Calculated properties

Br2 Co1 F1 Li1 (Amm2, orthorhombic); r2SCAN+U; maximum local magnetic moment 2.62 μ_B; saturation magnetisation μ_0M_s 0.00 T; FM stabilisation energy against the most favourable competing order -1 meV per magnetic atom
Ba2 O4 Ti1 (I4/mmm, tetragonal); r2SCAN; bulk modulus B 114 GPa
Ni1 Pd9 Sn2 (P-3m1, trigonal); r2SCAN; atomic volume 15.4 Å3/atom
Co1 La2 N2 (I4/mmm, tetragonal), double counting: following, bands: r2scan, kelvin: 600; r2SCAN+DMFT at 600 K, paramagnetic; paramagnetic DMFT band gap 0.0 eV; largest persistent on-site moment along one axis in the paramagnetic DMFT solution 1.10 μ_B; largest DMFT instantaneous local moment m_inst along the spin quantisation axis 1.68 μ_B
Al1 Sb4 Y3 (P2/m, monoclinic); r2SCAN+rVV10; atomic volume 29.2 Å3/atom
SmTaON2 (Pnma); HSE06 (remark: 4f levels left out); calculated smallest valence-to-conduction band separation at the same k-point 1.82 eV
Al1 Ir3 Li1 Sn2 Ta3 (Imm2, orthorhombic), (031) slab; r2SCAN (remark: may be polar); surface energy σ 2.05 J/m²
Sr2NiN2 (I4/mmm), (001) surface; r2SCAN; surface energy σ 0.71 J/m²